DFT results

Within DFT (r2SCAN), MgPdIn (space group F-43m) is found to have a calculated band gap of 0.00 eV.